First-principles data

Formula & Symmetry & Theory & Theoretical energy gap [eV] \\
\hline
CaTi5O11 & Pnma & HSE06 hybrid DFT & 4.17 \\